{"compound": "YMgSi", "space_group": "P-62m", "method": "r2SCAN meta-GGA", "V/N [Å³ per atom]": 21.6}
{"compound": "MgTa2Si2", "space_group": "P4/mbm", "method": "r2SCAN meta-GGA", "V/N [Å³ per atom]": 15.8}
{"compound": "PbCuSeF", "space_group": "P4/nmm", "method": "DD-r2SCANH with spin-orbit coupling", "computed energy gap [eV]": 1.42}
{"compound": "gadolinium bismuthide (GdBi)", "space_group": "Fm-3m", "method": "r2SCAN meta-GGA", "E_f [eV atom⁻¹]": -1.09}
{"compound": "KNaMn2O4", "space_group": "P21/m", "method": "r2SCAN+U+rVV10", "largest atom-resolved magnetic moment [μ_B]": 3.31, "net magnetization [T]": 0.00, "energy by which FM order is favored over the best competing order [meV per magnetic atom]": -67}
{"compound": "AlTiN2", "space_group": "R-3m", "method": "DFT (PBE)", "magnetic moment [μB per atom]": 0.00}
{"compound": "ordered Ga0.5Al0.5N", "space_group": "P3m1", "method": "r2SCAN meta-GGA", "V/N [Å³ per atom]": 10.9}
{"compound": "HgIBr", "space_group": "I41md", "method": "r2SCAN+D4", "crystallographic density Dx [g/cm^3]": 5.82, "energy relative to the most stable decomposition products [meV atom⁻¹]": 16}